DFT results

Crystal  Space group  Theory  Remark  Mixing enthalpy with respect to Fm-3m Ba2ZrTaO6 and Fm-3m Sr2ZrTaO6 [meV per atom]
cubic Ba1 O6 Sr1 Ta1 Zr1  F-43m  PBEsol  doubtful: the cell and its end members may not have kept one structure  2.617